DFT results

When orthorhombic Rh2IrZn8 intermetallic [Immm] is calculated with r2SCAN, the L* value is 77, the redness (a*) is 2, the CIELAB yellow-blue coordinate b* is 4 and the C*_ab is 5.
We ran r2SCAN on tetragonal TiRhPdGe (titanium rhodium palladium germanide) [I-4m2] and found that its L* value is 78, its redness (a*) is -2, its CIELAB yellow-blue coordinate b* is 1 and its C*_ab is 2.
We ran r2SCAN on Zr4AlAs [P4/mcc] and found that its L* value is 79, its redness (a*) is -2, its CIELAB yellow-blue coordinate b* is 4 and its C*_ab is 4.
We ran r2SCAN on ScWB4 [Immm] and found that its L* value is 78, its redness (a*) is -5, its CIELAB yellow-blue coordinate b* is 2 and its C*_ab is 5.
When orthorhombic Fe5Ni intermetallic [Cmmm] is calculated with r2SCAN, the L* value is 79, the redness (a*) is 0.00, the CIELAB yellow-blue coordinate b* is 2 and the C*_ab is 2.
We ran r2SCAN on Y4ScS7 [Cm] and found that its L* value is 48, its redness (a*) is -1, its CIELAB yellow-blue coordinate b* is -9 and its C*_ab is 9.
We ran r2SCAN on orthorhombic Ta4NbRu intermetallic [Cmmm] and found that its L* value is 82, its redness (a*) is -1, its CIELAB yellow-blue coordinate b* is -1 and its C*_ab is 1.
We ran r2SCAN on orthorhombic Pd3Ag2Ga intermetallic [Cmmm] and found that its L* value is 80, its redness (a*) is 2, its CIELAB yellow-blue coordinate b* is 1 and its C*_ab is 2.